Sc2Co3Ga (P63/mmc), (10-10) surface, 8.6 Å film by HISS => average DOS within approximately ±0.2 eV of the Fermi level 0.369 states/eV per atom, spin polarization P close to the Fermi level -1.86 %, largest single-site spin moment (m_max) 1.993 Bohr magnetons
Ir5Rh4 (Immm), (001) surface, 22.8 Å film by r2SCAN+D3(BJ)-ATM+SOC => average DOS within approximately ±0.2 eV of the Fermi level 1.081 states/eV per atom
Sc4InGeC2 (No. 187) by HSE12+SOC => average DOS within approximately ±0.2 eV of the Fermi level 0.161 states/eV per atom
YMnFeGe2 (I-4m2), (100) surface, 3.9 Å film by DFT-r2SCAN => average DOS within approximately ±0.2 eV of the Fermi level 0.374 states/eV per atom, spin polarization P close to the Fermi level 67.57 %, largest single-site spin moment (m_max) 3.708 Bohr magnetons